compound; space group; system; theory; remark; maximum zone-center phonon frequency (no LO-TO splitting) [cm^-1]
Ta₈Ge₃C; P422; -; DFT (r2SCAN); without LO-TO splitting; 337
SrAlO₃; Pm3̄m; +3% shear strain between [110] and [001]; CHGNet 0.3.0 (machine-learned potential); without LO-TO splitting; 557
Pb₃SeTe₂; Immm; -; DFT (r2SCAN); without LO-TO splitting; 115
Sc₃As₂S; Immm; -; DFT (LDA); without LO-TO splitting; 304
TiTaCr₄; F4̄3m; -2% biaxial strain in the (110) plane; DFT (PBEsol); without LO-TO splitting; 444
KTlBa₂Br₆; R3; on the lattice of KTlPb2Br6; DFT (PBEsol); without LO-TO splitting; 154
BaTl2S2Se2; Cccm; -; DFT (r2SCAN); without LO-TO splitting; 304
KMgBN2; I-4m2; -; DFT (PBEsol); without LO-TO splitting; 1673
ordered GaTe₀.₅S₀.₅; P3̄m1; -; HSE06+D3; without LO-TO splitting; 319
C40 TiSi2; P6222; -; DFT (r2SCAN); without LO-TO splitting; 394
ordered SnS₀.₂Se₀.₂Te₀.₆; Cm; on the lattice of Ge5SSeTe3; PET-MAD-S 1.6 (machine-learned potential); without LO-TO splitting; 215
Ca₂ZnAsSb; Cmc2₁; -; DFT (PBEsol); without LO-TO splitting; 235
GaAlS₃; R3c; -; DFT (r2SCAN); without LO-TO splitting; 394
Sc3ZnC; Pm-3m; -; PET-OMAD-S (machine-learned potential); without LO-TO splitting; 434
ZnSnBi₂; I4̄2d; -; PET-OMat-S (machine-learned potential); without LO-TO splitting; 160
CsGeI3; R3m; -; DFT (PBEsol); without LO-TO splitting; 88